We ran DFT-r2SCAN on Hf2AuSb3 [P-4m2] and found that its number of electrons in occupied 5d states per Hf atom is 3.1, its Hf 5d-band center vs. E$_{F}$ (occupied states) is -2.46 eV, its number of electrons in occupied 5d states per Au atom is 9.6, its Au 5d-band center vs. E$_{F}$ (occupied states) is -5.20 eV, its number of electrons in occupied 5s states per Sb atom is 1.6 and its Sb 5s-band center vs. E$_{F}$ (occupied states) is -9.51 eV. We ran DFT-r2SCAN on Y$_{2}$Rh$_{4}$Ga$_{3}$ [Cmce, No. 64] and found that its number of electrons in occupied 4d states per Y atom is 1.9, its Y 4d-band center vs. E$_{F}$ (occupied states) is -2.67 eV, its number of electrons in occupied 4d states per Rh atom is 8.4, its Rh 4d-band center vs. E$_{F}$ (occupied states) is -2.40 eV, its number of electrons in occupied 4s states per Ga atom is 1.1 and its Ga 4s-band center vs. E$_{F}$ (occupied states) is -7.13 eV. We ran DFT-r2SCAN on RbPtOsO$_{6}$ [Imma, No. 74] and found that its number of electrons in occupied 4p states per Rb atom is 6.0, its Rb 4p-band center vs. E$_{F}$ (occupied states) is -9.86 eV, its number of electrons in occupied 5d states per Pt atom is 7.5, its Pt 5d-band center vs. E$_{F}$ (occupied states) is -4.31 eV, its number of electrons in occupied 5d states per Os atom is 5.0 and its Os 5d-band center vs. E$_{F}$ (occupied states) is -5.81 eV. When Na$_{3}$Ag$_{3}$W$_{2}$O$_{6}$F$_{6}$ [R$\bar{3}$, No. 148] is calculated with DFT-r2SCAN, the number of electrons in occupied 2p states per F atom is 5.7 and the fluorine 2p band centre (filled states only, valence band top at zero) is -4.39 eV.